W (Pm-3n, No. 223), K on a lattice site (KW), most favorable crystallographically distinct site by optB86b-vdW on r2SCAN geometries (remark: not checked against measurements) => solution energy of K relative to bulk K 7.53 eV
Br-doped γ-InSe (space group R3m), 3.12% Br on the Se sublattice, 5.3×10²⁰ cm⁻³, bulk layered crystal, charge-neutral dopants in a periodic supercell, site adjacent to 3 In (upper half of its layer in z), lattice of the undoped host from r2SCAN+rVV10, local symmetry 3m, spin-orbit omitted by HSE06 on r2SCAN+rVV10 geometries (remark: this method missed its lab check; another form is close in energy, and other methods may prefer it) => Burstein–Moss shift of the undoped host at the same electron concentration in the rigid-band approximation 0.915 eV, electron optical mass (pristine host, rigid-band model, same carrier concentration) 0.330 m_e, unscreened plasma frequency ħω_p (rigid-band model of the undoped host, same electron density) 1.49 eV
a-HfO2-coated MoS2 monolayer, O atom (bonded to 3 Hf at 2.15 to 2.31 Å; 0.0 Å from the defect's centre; 2.0 Å into the amorphous HfO2 from the interface) at an O dangling bond (backed by three Hf) (charge -1; 2.0 Å into the amorphous HfO2 from the interface) in a stack by HSE06 ΔSCF on HSE06+D3(BJ) geometries (remark: atoms' shifts narrowly missed their lab check; one small model of the interface) => O 1s core-level shift with respect to the mean binding energy in the interior of a-HfO2 without the defect -0.71 eV
hydroxylated monoclinic ZrO2(001) surface (7.5 bridging OH/nm²), surface Zr atom (bonded to 6 O, and to N of the adsorbate; 1.0 Å below the adsorbate-free surface's top heavy atom) beside the adsorbed product of the step O-H* + Hf(NMe2)4 → O-Hf(NMe2)3* + HNMe2, surface coverage 0.93 nm⁻² by PBEsol ΔSCF on r2SCAN+rVV10 geometries (remark: its lab check passed, but had no case like this; its calibration, in a metal, may not carry over; the product may have lower forms; less sure for a transition metal in a compound) => Zr 3d5/2 binding energy (referenced to the vacuum level of the adsorbate-free surface, calibrated to one measured line) 186.09 eV
V_O–2H complex near the a-Al2O3/β-Ga2O3(-201) interface, at a depth of 3.1 Å in amorphous Al2O3 from interface 1 by HISS (remark: one site in one model; shallow levels aren't counted; the passivant doesn't stay bonded at the defect; its depth differs with its charge) => most stable charge state q with Fermi level at the valence-band maximum of β-Ga2O3 4 e, most stable charge state q with Fermi level at the conduction-band minimum of β-Ga2O3 2 e
ZrB2 (P6/mmm), (11-20) surface, AlB2-type structure, 15.8 Å slab, with a stepped cut in a cell of 5.49 × 7.10 Å by r2SCAN => workfunction (the lower of its 2 distinct values) 2.86 eV, workfunction (the higher of its 2 distinct values) 3.77 eV
NH2- and H-passivated Si(100)-2×1 (one of each per dimer, NH2 lining one side of the row and H the other), Xe atom (no bond to the surface) of reacted XeF2 (split into Xe (with no bond to the surface) and 2 × F (on Si)), surface coverage 0.85 nm⁻² by PBEsol ΔSCF on r2SCAN+rVV10 geometries (remark: its lab check passed, but had no case like this; other products may be lower) => Xe 3d5/2 binding energy (referenced to the vacuum level of the adsorbate-free surface, calibrated to one measured line) 675.07 eV
cubic InP (F-43m, No. 216), O dopant on a P site (OP), charge 0, Td symmetry, local vibrational mode: the only one, 3-fold degenerate, in a phonon gap by RPBE at r2SCAN's lattice (remark: its lab check passed, but had no case like this; may depend on the cell's size and k-points) => vibrational frequency in the harmonic approximation 255 cm⁻¹
4H-SiC, B–N complex (BSi–NC), ground-state configuration in each charge state by r2SCAN (remark: not checked against measurements) => relaxation volume of the defect with charge 0 -7.0 Å3, strain derivative of the formation energy in charge state 0 under tensile biaxial strain in the (001) plane 296 meV/%, formation energy change per unit tensile strain under [100] uniaxial stress, defect charge 0 119 meV/%
SrF2(111), reaction Sr* + 2 F* + 2 NH3(g) → Sr vacancy + Sr(NH2)2(g) + 2 HF(g) at a top Sr atom (originally bonded to 7 F), A = 1.29 nm² per surface cell by HSE06-D3(BJ)//r2SCAN+rVV10 (remark: r2SCAN+rVV10 missed its lab check on which materials etch) => net reaction energy per atom removed 9.92 eV
H_i in a-In-Sn-O (In:Sn = 9:1), 153-atom cell, configuration 1, Fermi energy at the conduction band edge, ½H2 reference by HISS (remark: a learned potential made the glass; not checked against measurements) => formation energy E^f[X^q] of the lowest-energy site, q = +1 -1.58 eV, energy of formation at the most favourable site (charge -1, only the hydride included at -1) 1.11 eV
amorphous In-Ga oxide (In:Ga = 1:2), In atom (bonded to 5 O; 3.91 Å from the defect) at an O vacancy holding one H (charge +1; as H on metal; the missing O was bonded to 1 In and 2 Ga; nearest metals Ga at 1.7 Å, In at 2.0 Å, Ga at 2.6 Å, Ga at 3.3 Å and In at 3.4 Å) by HSE06 on r2SCAN geometries (remark: such values missed their lab check, which had only other elements; a learned potential made the glass) => ¹¹⁵In C_Q -118 MHz
bare Al(111), F atom (bonded to C; F-C 1.38 Å; one of 4 alike) of intact adsorbed hexafluorobutadiene, coverage 0.91 per nm² by PBEsol ΔSCF on r2SCAN+rVV10 geometries (remark: its lab check passed, but had no case like this; at best metastable, as a reacted form is lower) => F 1s core-level binding energy (CLBE, Fermi-level reference, aligned to one measured peak) 685.92 eV
3C polytype of SiC (F-43m) with vanadium substituting for 3.12% of the carbon at a dopant density of 1.5×10²¹ cm⁻³, neutral dopants in a periodic supercell, lattice constants fixed at the undoped r2SCAN values, 3m site symmetry, without SOC by r2SCAN (remark: not checked against measurements; its carriers are neither clearly free nor bound) => conduction band velocity normalized to the undoped band's at the level one electron per dopant would reach (corrected for the dopant array's band folding) 0.79, unfolded conduction-band spectral weight at the Fermi level expected for one electron per dopant 58 %, V character of the conduction band at the Fermi level corresponding to one electron per dopant 22 %, projected weight of the undoped conduction band on the atom to be replaced, at the level one electron per dopant would reach 0.9 %
a-In-Zn-O (cation ratio In:Zn = 2:1), O atom (bonded to 4 In; 3.95 Å from the defect) at interstitial H (charge +1; as a hydroxyl; nearest metals Zn at 2.4 Å, In at 2.8 Å, In at 2.8 Å, In at 2.9 Å and In at 3.2 Å) by LAK on r2SCAN geometries (remark: such values missed their lab check; a learned potential made the glass) => ¹⁷O C_Q -2.57 MHz
dissociation of adsorbed HfH(NH)F into adsorbed HfH(NH) and F on the Hf/N-terminated HfN(100) surface by r2SCAN+rVV10//rev-vdW-DF2 (remark: the same calculation in rev-vdW-DF2 missed its lab check) => forward activation barrier from the adsorbed reactant 1.22 eV
α-Al2O3 (R-3c, No. 167), Cl–O complex (Cl_O–O_i), charge 0, spin 1/2, about C1 symmetry, nucleus: Al with 4 O at 1.77 to 1.85 Å and 1 Cl at 2.28 Å, 2.93 Å from the atom with the most spin by r2SCAN on HSE06 geometries (remark: this charge is never the stable one; the isotropic part lacks core polarization) => ²⁷Al isotropic hyperfine coupling constant -15.8 MHz, ²⁷Al dipolar hyperfine coupling b (A∥ = a_iso + 2b) 0.83 MHz
bare Ge(100), with buckled dimers (p(2×2)), reaction SiH2Cl2 → SiH2Cl* + Cl* (dissociative adsorption), 1.28 nm² cell by r2SCAN+rVV10 (remark: not checked against measurements) => adsorption energy before reaction (negative if bound) -0.45 eV, reaction energy ΔE, separated reactants → product -1.39 eV, energy change from the separated reactants to the product, at the best site located -1.56 eV
Al5Mo (R-3c, No. 167), N–vacancy complex (N_i–V_Mo) by LAK + defect scattering theory (remark: not checked against measurements; probably only metastable against splitting into two defects) => Δρ0,avg/c in the dilute limit 86.1 μΩ cm per at.%
Ga dangling bond (backed by three N) after F addition, near the interface of Si3N4 on the polar faces of GaN, distance from interface 1 0.6 Å, within GaN, (0001) Ga-face in contact with Si3N4 by HISS (remark: one site in one model; shallow levels aren't counted; a lower structure may be missing) => equilibrium defect charge state across the full band gap of GaN 0.00 e
dissociation of adsorbed HI into adsorbed H and I on Ru(0001) with 2.9 preadsorbed CH2CHCH2 per nm², lateral cell area: 1.02 nm² by RPBE//rev-vdW-DF2 (remark: the reactant is unbound in this method, so this means little) => forward activation barrier from the adsorbed reactant 0.00 eV
InGaZnO4 (amorphous), O atom (neighbours Ga at 1.80 Å (which has 3 O), Ga at 1.86 Å (5 O), Zn at 2.00 Å (4 O); 3.19 Å from the defect) at an O vacancy holding one H (charge 0; as H on metal; the missing O was bonded to 2 Ga and 1 Zn; nearest metals Ga at 1.7 Å, Ga at 1.8 Å, Zn at 2.0 Å, Zn at 3.8 Å and In at 3.8 Å) by HSE06 on r2SCAN geometries (remark: not checked against measurements; a learned potential made the glass; it may ionize in a larger cell; this form is never the stable one in HSE06) => ¹⁷O isotropic hyperfine coupling constant -58.7 MHz, smallest-magnitude principal value of the ¹⁷O hyperfine tensor -43.9 MHz, principal value of A(¹⁷O) with the second-largest magnitude -44.4 MHz, largest-magnitude ¹⁷O A-tensor principal component -87.8 MHz
hexagonal CdS, interstitial Pt atom (Pt_i) by HSE06 (remark: a lower state may be missing; spin-orbit coupling matters here, and is left out; less sure for a partly filled d or f shell; a charge may not be stable; this method missed its lab check) => double donor level (1+/2+) above Ev 0.65 eV, double donor level (1+/2+) below Ec 1.58 eV, donor level (0/1+) above Ev 0.85 eV, donor level (0/1+) below Ec 1.38 eV
α-quartz SiO2(0001) with 9.7 geminal silanols per nm², after 9.7 exchanges per nm² of OH for F, one impact of a neutral 25 eV Ar atom, incident along the normal, aimed at a point 0.1 Å from the highest Si atom, on a line that passes 0.91 Å from F 1.3 Å above the top and 0.10 Å from Si at the top, slab at 0 K, at the moment of the greatest force on the projectile by r2SCAN molecular dynamics (remark: the total energy wasn't well conserved; one trajectory, not a mean) => kinetic energy of the projectile 15.19 eV